Calculated properties

Na3SbS3 (R3m) | r²SCAN | electron DOS mass 1.52 m₀ | minimum directional electron effective mass 0.61 m₀ | electron effective mass in the heaviest direction 0.85 m₀ | vertical energy gap from the conduction band edge to the next band up 0.52 eV | valence-band DOS effective mass 9.92 m₀ | effective hole mass m_h* along the direction of smallest mass 2.87 m₀
NbTe₄I (C2/m) | r2SCAN+D4 | electron DOS mass 1.79 m₀ | smallest vertical gap to the next band up among states near the conduction band edge 0.79 eV | minimum directional electron effective mass 0.38 m₀ | electron effective mass in the heaviest direction 2.97 m₀ | vertical energy gap from the conduction band edge to the next band up 1.21 eV | valence-band DOS effective mass 1.14 m₀